AlCoSeTe in P3m1, No. 156; PET-OMat-S (machine-learned potential); formation energy -0.14 eV atom⁻¹
CaMg₂Sb₂ in P3̄m1, No. 164; DFT-PBE (remark: doubtful: it includes the strain energy of another functional's geometry); formation energy -0.72 eV atom⁻¹
InScAl2N4 in P3m1; PET-MAD-S 1.6 (machine-learned potential); formation energy -1.22 eV atom⁻¹
Ga₂NP in P3m1, No. 156; PW91 (remark: doubtful: it includes the strain energy of another functional's geometry); formation energy -0.27 eV atom⁻¹